First-principles data

chd adsorbed on Ru(0001) precovered with 1.9 (Cp) per nm² (1.59 nm² cell, chd: 1,3-cyclohexadiene) was studied in RPBE//rev-vdW-DF2 (remark: the same calculation in rev-vdW-DF2 missed its lab check on clean surfaces), where its E_ads (negative if bound) equals -0.07 eV.
I adatom on Ir(111) precovered with 2.9 PF3 per nm² (simulation cell of 1.03 nm² in the surface plane) was studied in r2SCAN+rVV10//rev-vdW-DF2 (remark: the same calculation in rev-vdW-DF2 missed its lab check on clean surfaces), where its E_ads (negative if bound) equals -3.27 eV and its weakening of adsorption relative to the clean surface (positive if weaker) equals 0.08 eV.